Within DFT-r2SCAN, Al10 Ba10 Bi1 In1 in Pmm2 is found to have a d_max from Bi to its first coordination shell of 3.696 Å.
Bi1 Cl2 Cu1 S1 in Cmcm was studied in PBE+D3(BJ), where its d_max from Bi to its first coordination shell equals 3.124 Å.
β-BiPd was studied in DFT-PBEsol, where its d_max from Bi to its first coordination shell equals 3.275 Å.
Within DFT-PBE, ordered Ta0.25Nb0.75Bi in Pmm2 (-2% uniaxial strain along [001]) is found to have a d_max from Bi to its first coordination shell of 2.898 Å and an average strain perpendicular to the loading direction of 0.602 %.
Ag1 Bi2 Br1 S3 in P2_1/m (+2.4% uniaxial strain along [100]) was studied in DFT-PBEsol, where its d_max from Bi to its first coordination shell equals 3.336 Å and its average strain perpendicular to the loading direction equals -0.796 %.
Within DFT-r2SCAN, Bi1 I4 Li1 in Imma is found to have a d_max from Bi to its first coordination shell of 3.121 Å.
Ni2GaBi in Pmn21 was studied in DFT-PBE, where its d_max from Bi to its first coordination shell equals 3.443 Å.
Ba2BiTaO6 in Pmm2 (+3% biaxial strain in the (001) plane) was studied in DFT-PBE, where its d_max from Bi to its first coordination shell equals 2.489 Å and its ε_⊥ (normal to the (001) plane) equals -5.146 %.
Within DFT-PBEsol, Bi1 Cd3 P1 in Cmme (at 2 GPa) is found to have a d_max from Bi to its first coordination shell of 3.309 Å and a relative volume change of -3.827 %.
Within r2SCAN+D3(BJ), β-BiI (+3.6% biaxial strain in the (100) plane) is found to have a d_max from Bi to its first coordination shell of 3.138 Å and an ε_⊥ (normal to the (100) plane) of -3.018 %.
As2 Bi1 O10 Sb1 in P-1 was studied in DFT-PBE, where its d_max from Bi to its first coordination shell equals 2.185 Å.
Bi3 Br3 Sb4 in C2/m (at 2 GPa) was studied in DFT-PBE, where its d_max from Bi to its first coordination shell equals 3.173 Å and its relative volume change equals -9.811 %.
Bi-IV (+1.6% biaxial strain in the (001) plane) was studied in DFT-PBEsol, where its d_max from Bi to its first coordination shell equals 3.776 Å and its ε_⊥ (normal to the (001) plane) equals -1.090 %.
Bi1 Cu2 S4 Sb1 in P2_1/m (-2.4% uniaxial strain along [010]) was studied in DFT-PBE, where its d_max from Bi to its first coordination shell equals 2.675 Å and its average strain perpendicular to the loading direction equals 0.737 %.
BiSb3SeTe5 in Imm2 (+0.75% biaxial strain in the (001) plane) was studied in DFT-PBEsol, where its d_max from Bi to its first coordination shell equals 3.153 Å and its ε_⊥ (normal to the (001) plane) equals -0.704 %.
Within DFT-PBEsol, Bi1 Li1 Se1 Te1 in Pmn2_1 (+2% uniaxial strain along [001]) is found to have a d_max from Bi to its first coordination shell of 3.547 Å and an average strain perpendicular to the loading direction of -0.345 %.
Bi2 In2 Pt1 in C2/c (+2.4% biaxial strain in the (001) plane) was studied in DFT-PBE, where its d_max from Bi to its first coordination shell equals 2.957 Å and its ε_⊥ (normal to the (001) plane) equals -2.735 %.
Within DFT-PBE, mullite-type Bi2Al4O9 (-1% uniaxial strain along [010]) is found to have a d_max from Bi to its first coordination shell of 2.397 Å and an average strain perpendicular to the loading direction of 0.291 %.
Within rev-vdW-DF2, Bi1 Co1 O2 S1 in Pmm2 (at 1.5 GPa) is found to have a d_max from Bi to its first coordination shell of 2.869 Å and a relative volume change of -2.349 %.
BiSb3S2Te4 in Cm (+0.8% uniaxial strain along [100]) was studied in PBE+D3(BJ), where its d_max from Bi to its first coordination shell equals 3.214 Å and its average strain perpendicular to the loading direction equals -0.220 %.
Within PBE+D3(BJ), demicheleite-(Cl) (BiSCl) in Pnma (-1.5% uniaxial strain along [010]) is found to have a d_max from Bi to its first coordination shell of 2.920 Å and an average strain perpendicular to the loading direction of 0.530 %.
Bi1 In1 Se8 Ta2 in P2 (at 1 GPa) was studied in PBE+D3(BJ), where its d_max from Bi to its first coordination shell equals 2.914 Å and its relative volume change equals -2.656 %.
Bi1 Zn1 in Pbca (+1.6% biaxial strain in the (001) plane) was studied in DFT-PBEsol, where its d_max from Bi to its first coordination shell equals 3.023 Å and its ε_⊥ (normal to the (001) plane) equals -1.490 %.
Bi2 Cs3 in C2/c (-1% uniaxial strain along [100]) was studied in DFT-PBEsol, where its d_max from Bi to its first coordination shell equals 2.939 Å and its average strain perpendicular to the loading direction equals 0.312 %.